Simulation summary

Q: What does r2SCAN give for MnBe (space group Pm-3m)?
A: The shear modulus is 109 GPa and the Young's modulus is 261 GPa.

Q: What does PBEsol give for Fe4CoB3 (space group I4/mcm)?
A: The largest atomic moment is 1.67 μB, the magnetisation is 1.25 T, the size of the spin polarisation at Fermi level is 38 % and the lead of parallel spins over the best other order is 26 meV per magnetic atom.

Task: estimate the HSE06 result for Ca2Fe2O7 (space group Fd-3m, #227).
Answer: calculated band gap 0.00 eV

Q: What does PBEsol give for the (141) surface of Li2FeN2 (space group Ibam, #72)?
A: The work function is 3.46 eV.

Task: estimate the HSE06 result for K4MnFe3O8 (space group P-4, #81).
Answer: density 3.39 g/cm³ and energy above competing phases 35 meV/atom

Experiment gives ZnO2 (Pa-3) a density of 5.6 g/cm³ (cubic, X-ray density, Z = 4).
Q: What does r2SCAN+U give for pyrite-type zinc peroxide?
A: The density is 5.59 g/cm³.

Q: What does HSE06 give for NaV2O4 (space group Cmcm, #63)?
A: The calculated least direct gap is 1.11 eV.

Task: estimate the r2SCAN result for the (100) surface of Ti4VNi2Cu (space group P4/mmm, #123).
Answer: surface energy 2.04 J/m2